Calculated properties

formula & space group & theory & remark & magnetization M [μ_B/atom] \\
\hline
Ni5Ir2Al5Si3 & Pmm2 & r²SCAN & - & 0.00 \\
BiO$_2$ & P4/m & r2SCAN+rVV10 & - & 0.00 \\
Cs$_2$Rb$_6$H$_3$O & R$\bar{3}$m & r2SCAN+rVV10 & - & 0.06 \\
ZnGeP$_2$ & I$\bar{4}$ & r²SCAN & - & 0.00 \\
NaCuO$_2$ & C2/m & PBEsol & - & 0.00 \\
Zn4Fe2O7 & C2/m & r2SCAN+U & - & 0.00 \\
ordered Sn$_{0.5}$Ge$_{0.5}$Te & P2$_1$/c & r²SCAN & - & 0.00 \\
Ta$_3$WCo$_8$BeGa$_3$ & Pm$\bar{3}$m & r²SCAN & - & 0.50 \\
Tl4TiO4 & I-4 & r2SCAN+rVV10 & - & 0.00 \\
Ta$_2$V$_4$O$_9$ & P$\bar{3}$c1 & HSE06 & - & 0.00 \\
ZnNb$_4$S$_8$ & P6$_3$mc & r²SCAN & - & 0.00 \\
La$_6$Sc$_4$Ga$_3$Al$_2$BO$_{24}$ & I$\bar{4}$2d & HSE06 & - & 0.00 \\
Mn$_8$Si$_2$B$_3$ & Pmmn & r²SCAN & the magnetic order is undecided & 0.00 \\
LiGaGeSiN$_4$ & Pc & r²SCAN & - & 0.00 \\
RbGaSe$_3$ & P2$_1$/c & r2SCAN+rVV10 & - & 0.00 \\
MnTi$_2$O$_5$ & Cmcm & r²SCAN & - & 0.00 \\